crystal & space group & system & experiment & functional & result \\
\hline
Sr$_2$InAl$_3$ & #8 & - & - & r2SCAN & volume 26 Å³/atom \\
Ho$_3$Pd$_7$Si$_4$ & #12 & - & - & r2SCAN & density 9.54 g/cm³; energy above competing phases 24 meV/atom; states at Fermi level 0.42 per eV per atom \\
ζ-dimanganese nitride & - & dilute P dopant & - & r2SCAN & heat of solution of P on N's site -0.04 eV; heat of solution of P on N's site at saturation 1.55 eV; change of volume by one atom of P on N's site 13.3 Å³ \\
6H-SiC & P63mc & V on Si's site & - & r2SCAN, against HSE06's band edges & defect's donor level, below the conduction-band bottom 1.38 eV; defect's acceptor level, above the valence-band top 2.24 eV; peak of the defect's emission 1.23 eV; defect's classical barrier to capture 1.27 eV \\
Na$_2$HgO$_2$(110) surface & #139 & - & - & r2SCAN & ionization energy 5.0 eV \\
K$_6$HgSe$_4$ & #186 & - & density 3.4 g/cm³ (hexagonal, directly measured density) & r2SCAN+rVV10 & density 3.45 g/cm³; energy above competing phases -38 meV/atom; cohesive energy 2.75 eV/atom \\
t-lanthanum vanadate & - & - & - & r2SCAN & depth of the self-trapped electron's level 1.37 eV; electron self-trapping energy 0.42 eV; self-trapping energy of an electron on a metal or metalloid 0.42 eV \\
MgZr$_6$Sn & #187 & dilute Ru dopant & - & r2SCAN & heat of solution of Ru 0.46 eV; heat of solution of Ru at saturation 1.90 eV; change of volume by one atom of Ru -12.3 Å³ \\
La$_5$TcSn$_2$ & #72 & - & - & r2SCAN+rVV10 & energy of formation -0.6 eV/atom \\
NbSe$_2$Cl$_2$ & #2 & As-for-Se substitution & - & r2SCAN+rVV10, against HSE06's band edges & defect's deepest level, from the nearer band edge 0.75 eV; defect's donor level, below the conduction-band bottom 1.76 eV; dopant acceptor level above the valence-band top 1.12 eV \\
tau-manganese aluminum & #123 & - & MnAl (L1_0, P4/mmm): saturation magnetisation 0.704 T (298 K); MnAl (τ, P4/mmm): ordered moment 1.94 μB (for Mn) & r2SCAN & largest atomic moment 3.16 μB; magnetisation 0.00 T; size of the spin polarisation at Fermi level 0.00 %; lead of parallel spins over the best other order -47 meV per magnetic atom \\
LiSnSbSe$_3$ & #156 & - & - & r2SCAN+rVV10 & density 5.50 g/cm³; energy above competing phases 29 meV/atom; cohesive energy 3.27 eV/atom \\
Cd$_3$ZnSe$_4$ & #215 & neutral Se monovacancy, at the Se-rich extreme & - & r2SCAN+rVV10 & defect formation energy 2.8 eV \\
MgV$_2$O$_6$ (magnesium metavanadate) & #12 & Ti-for-vanadium substitution & - & the study of a defect (r2SCAN, against HSE06's band edges) & defect's formation energy in mid-gap, under the growth that favours it 1.97 eV; defect's formation energy in mid-gap on its cheapest site, under the growth that favours it 1.97 eV \\
BiSbTeSe$_2$ & #160 & - & - & optB86b-vdW & net moment 0.0 μB/atom \\
shandite-type Pd$_3$Pb$_2$Se$_2$ & - & - & - & r2SCAN & energy of formation -0.5 eV/atom \\
ZnNiGeO4 & P4122 & - & - & r2SCAN+U & net moment 0.0 μB/atom \\
Ba$_2$CaTeO$_6$(210) surface & #225 & - & - & r2SCAN & surface energy 1.3 J/m2 \\
CuCdGaS$_3$ & #8 & Ag-for-Cd substitution & - & the study of a defect (r2SCAN, against HSE06's band edges) & defect's formation energy in mid-gap, under the growth that favours it -0.08 eV \\
dolomite-type SrSn(BO$_3$)$_2$ & - & - & - & r2SCAN+rVV10 & density 4.56 g/cm³; energy above competing phases -12 meV/atom; cohesive energy 6.15 eV/atom \\
Zn$_3$In$_2$Se$_6$ & #156 & - & - & r2SCAN+rVV10 & energy of formation -0.7 eV/atom \\
CaW$_2$O$_6$ & #62 & - & - & HSE06 & volume 13 Å³/atom \\
AgCuZnSiTe$_4$ & #82 & - & - & r2SCAN & energy of formation -0.2 eV/atom \\
Ba$_2$Sb$_2$O$_7$ & #74 & - & - & r2SCAN & electronic permittivity 3.98; lowest optical vibration at Γ 42 cm⁻¹; highest vibration at Γ, with the longitudinal shift 753 cm⁻¹ \\